Calculated properties

## α-cristobalite SiO2(101) slab terminated by 2.4 OSiMe3 per nm² and 2.4 OH per nm², one impact of a neutral 50 eV Ar atom, incident along the normal, on a line that passes 1.79 Å from H 0.4 Å above the top and 1.19 Å from H 0.1 Å below the top, slab at 0 K
r2SCAN molecular dynamics results
remark: one trajectory, not a mean
shortest distance reached between the projectile and any carbon atom: 2.38 Å
shortest distance reached between the projectile and any hydrogen atom: 1.68 Å
shortest distance reached between the projectile and any oxygen atom: 1.58 Å
shortest distance reached between the projectile and any silicon atom: 1.52 Å
max. recoil energy (target Si atoms): 5.40 eV
max. recoil energy (target O atoms): 14.44 eV